DFT results

r2SCAN+D4 run on Rb₄HCl₂Br [P2/m, No. 10] finished: lowest ω_opt(Γ) (< 0 if imaginary) = 36.94 cm-1, mean clamped-ion dielectric constant = 2.370, n_avg (long-wavelength limit, mean over directions) = 1.539
DFT-PBEsol run on Ba2N2H [C2/c], +2% biaxial strain in the (001) plane finished: lowest ω_opt(Γ) (< 0 if imaginary) = 60.25 cm-1
PET-OMAD-S (machine-learned potential) run on Ga₅N₂As₂Sb [R3m, No. 160] finished: lowest ω_opt(Γ) (< 0 if imaginary) = 35.84 cm-1
DFT (LDA) run on Cd4SSeTe2 [P3m1] finished: lowest ω_opt(Γ) (< 0 if imaginary) = 23.48 cm-1
CHGNet 0.3.0 (machine-learned potential) run on GeC [P-6m2], -2% biaxial strain in the (0001) plane finished: lowest ω_opt(Γ) (< 0 if imaginary) = 50.51 cm-1
DFT-PBEsol run on RbPF₆ [C2/m, No. 12] finished: lowest ω_opt(Γ) (< 0 if imaginary) = 34.17 cm-1
PET-MAD-S 1.6 (machine-learned potential) run on Sn2SiGe3 [P3m1] finished: lowest ω_opt(Γ) (< 0 if imaginary) = 43.17 cm-1
DFT-PBEsol run on Pt₇Sb [Fm3̄m, No. 225] finished: lowest ω_opt(Γ) (< 0 if imaginary) = 37.90 cm-1